DFT results

At the r2SCAN+rVV10 level, MoO2Cl2 adsorbed on a full inhibitor layer of 1-octanethiol (bound by OctSH → C8H17S* + ½ H2; 5.6 per nm²), less one molecule per cell, on bare TiN(100) (1.78 nm² cell) (remark: the adsorbed precursor has a lower state, perhaps behind a barrier; the reference layer relaxed to a lower form) shows a d(Mo_mol···H_inh), shortest of 3.10 angstrom, a precursor Mo height above the top non-hydrogen atom of the undisturbed layer of 1.3 angstrom and a Bader charge of the adsorbate of -0.19 e.

According to r2SCAN+rVV10, MoO2Cl2 adsorbed on a full inhibitor layer of pyridine (bound by pyridine → C5H4N* + ½ H2; 4.6 per nm²) on clean Mo(110) (1.54 nm² cell) (remark: it binds more strongly between the inhibitors; the adsorbed precursor is ionized, so this holds only at about one per cell) has a d(Mo_mol···H_inh), shortest of 2.99 angstrom, a precursor Mo height above the top non-hydrogen atom of the undisturbed layer of 1.5 angstrom and a Bader charge of the adsorbate of -0.77 e.